crystal & space group & case & functional & remark & result & experiment \\
\hline
Mn$_{6}$AgZnN$_{2}$ & P4/mmm, no. 123 & uniaxial strain ε = +2% along [110] & LDA & - & mean transverse strain -0.606 % & - \\
In$_{4}$GaP$_{3}$As$_{2}$ & R3m, no. 160 & under biaxial strain of -1.2% in the (0001) plane & PBE+D3 & - & volume 26.0 Å³ per atom & - \\
BaAg$_{2}$O$_{2}$ & I4$_{1}$/amd, no. 141 & same cell size and shape as SrAg$_{2}$O$_{2}$ & r2SCAN & - & calculated band gap 2.32 eV & - \\
ruthenium diselenide & Pnnm, no. 58 & - & GW (G0W0 from PBE) & - & calculated band gap 0.67 eV & RuSe2 (Pa-3): band gap 0.9 eV \\
zinc-blende AlAs & F-43m & -1.5% biaxial strain in the (001) plane & GFN1-xTB (tight binding) & - & energy relative to the unstrained cell 2.448 meV/atom; mean in-plane stress, positive in tension -1.253 GPa & - \\
WMo3Te8 & Imm2 & -1.2% uniaxial strain along [010] & LDA & doubtful & electron effective mass 0.49 electron masses & - \\
Hf2SiN4 & I-42d & -2.4% biaxial strain in the (001) plane & PBE & - & lattice constant a 7.085 Å; lattice constant c 6.738 Å; density 8.662 g/cm³; mean distance to the nearest neighbour 1.836 Å; shortest distance from Si to its first shell of neighbours 1.744 Å; longest distance from Si to its first shell of neighbours 1.744 Å & - \\
infinite-layer CaCoO$_{2}$ & P4/mmm, no. 123 & uniaxial strain ε = +0.8% along [100] & PBE & - & lattice constant c 3.233 Å; density 4.602 g/cm³; mean distance to the nearest neighbour 2.055 Å; shortest distance from Ca to its first shell of neighbours 2.495 Å; longest distance from Ca to its first shell of neighbours 2.513 Å; mean transverse strain -0.285 % & - \\
tausonite (strontium titanate) & - & under biaxial strain of +1% in the (001) plane & HSE06 & - & calculated smallest direct gap 3.578 eV & unstrained SrTiO3 (cubic perovskite, Pm-3m): smallest direct gap 3.75 eV \\
Al$_{4}$P$_{3}$Sb & R3m, no. 160 & +2% strain along [0001], no Poisson relaxation & rev-vdW-DF2 & doubtful: the gap is so narrow that the bands may be crossed or inverted & calculated smallest direct gap 0.542 eV & - \\
rutile germanium dioxide & - & P = 12 GPa & PET-MAD-S 1.6 (machine-learned potential) & - & lowest optical phonon at the zone centre (negative if imaginary) 149.4 cm⁻¹ & - \\
B33 ZrNi & Cmcm & at 10 GPa & LDA & - & density of states within about 0.2 eV of the Fermi level 0.699 states/eV per atom; mean Fermi velocity 3.184 10⁵ m/s & - \\
SnSi$_{5}$C$_{6}$ & P3m1, no. 156 & - & HSE06@PBE & - & calculated smallest direct gap 3.350 eV & - \\
MnFe & P4/mmm & +2.4% uniaxial strain along [001] & MACE-MPA-0 (machine-learned potential) & - & energy relative to the unstrained cell 4.105 meV/atom; uniaxial stress, positive in tension 5.362 GPa & - \\
AlNbO4 & Cmmm & - & PBE & - & lattice constant a 6.432 Å; lattice constant b 6.585 Å; lattice constant c 2.995 Å; density 4.814 g/cm³; mean distance to the nearest neighbour 1.959 Å; shortest distance from Nb to its first shell of neighbours 1.981 Å & - \\
Ni2AuCuSn4 & P2/m & - & SevenNet-l3i5 (machine-learned potential) & - & volume 19.4 Å³ per atom & - \\
MnTe2 & Pa-3 & - & MACE-MPA-0 (machine-learned potential) & - & volume 25.0 Å³ per atom & - \\
inverse spinel magnesium orthostannate & Imma, no. 74 & +3% shear, axes [010] and [001] & PET-MAD-S 1.6 (machine-learned potential) & - & energy relative to the unstrained cell 3.356 meV/atom; shear stress 3.103 GPa & - \\
Ge$_{2}$COS & Cc, no. 9 & under biaxial strain of -0.75% in the (001) plane & PBEsol & - & calculated smallest direct gap 1.658 eV & - \\
TiMoS$_{2}$Se$_{2}$ & P3m1, no. 156 & - & PBE+D3(BJ) & - & formation energy -0.98 eV per atom & - \\
NdLiOS & P4/nmm, no. 129 & - & MACE-MPA-0 (machine-learned potential) & - & volume 16.9 Å³ per atom & - \\
MnSbS$_{3}$ & R$\bar{3}$, no. 148 & under biaxial strain of -1.6% in the (0001) plane & rVV10 & - & hole mass (harmonic mean over directions) 1.425 m_e; largest spin moment on one atom 2.458 μB; energy relative to the unstrained cell 4.813 meV/atom; mean in-plane stress, positive in tension -2.335 GPa & - \\
Ni$_{3}$Fe & C2/m, no. 12 & under biaxial strain of -0.5% in the (001) plane & MACE-MPA-0 (machine-learned potential) & - & energy relative to the unstrained cell 0.510 meV/atom; mean in-plane stress, positive in tension -1.480 GPa & - \\
RuCo & Cmmm, no. 65 & - & PET-OMat-S (machine-learned potential) & - & volume 12.9 Å³ per atom & - \\
Mg$_{2}$CdZnSe$_{4}$ & C2/m, no. 12 & - & revPBE & doubtful & electron effective mass 0.23 electron masses & - \\
CsLiClBr & R3m, no. 160 & P = 0.5 GPa & PBE & - & electron effective mass 0.42 electron masses & - \\
strontium zirconate & Pnma, no. 62 & - & HSE06@PBE & - & calculated band gap 5.65 eV & - \\
Na$_{2}$TaNbO$_{6}$ & R3, no. 146 & under biaxial strain of -1% in the (0001) plane & HSE06@PBE & - & calculated smallest direct gap 4.781 eV & - \\
Mg$_{2}$H$_{2}$O$_{3}$ & - & free-standing 2D crystal, under an in-plane biaxial strain of +1.5% & PBE & - & ionization energy 3.89 eV & - \\
TaHf$_{2}$NbGe$_{4}$ & Pmmm, no. 47 & under biaxial strain of +1.2% in the (001) plane & PBEsol & - & lattice constant a 3.793 Å; lattice constant b 4.883 Å; lattice constant c 7.565 Å; density 10.92 g/cm³; mean distance to the nearest neighbour 2.662 Å; shortest distance from Ge to its first shell of neighbours 2.644 Å & - \\
YScTa$_{2}$O$_{8}$ & P2, no. 3 & under biaxial strain of +0.75% in the (010) plane & r2SCAN & - & energy relative to the unstrained cell 1.308 meV/atom; mean in-plane stress, positive in tension 2.518 GPa & - \\
MgO & - & sheet & PBE & - & ionization energy 4.53 eV & - \\